First-principles data

[r²SCAN+U] CuZnW2O8 in P1: mass density = 7.83 g/cm^3, signed distance to the hull of all other phases (positive above) = 10 meV per atom
[r²SCAN+rVV10] Bi3InSe6 in R3m, (0001) slab: surface energy per unit area = 0.15 J/m2
[r²SCAN] RbRhP in P4/nmm, (001) slab: vacuum work function = 2.51 eV
[HSE06] GaCrF6 in R-3, temperature: 300 (remark: without scattering by spins): maximum directional lattice thermal conductivity κ_lat at T = 300 K (BTE with HSE06 force constants) = 11.21 W m-1 K-1, Tr(κ_L)/3 of the isotope-pure crystal at 300 K from the phonon Boltzmann equation with HSE06 = 8.83 W m-1 K-1, aa component of the lattice thermal conductivity tensor at 300 K (phonon Boltzmann equation, DFT-HSE06) = 7.62 W m-1 K-1, lattice thermal conductivity along the b axis at 300 K from the Boltzmann transport equation with HSE06 = 7.62 W m-1 K-1, lattice thermal cond. κ_latt ∥ c (T = 300 K, HSE06, Boltzmann eq.) = 11.21 W m-1 K-1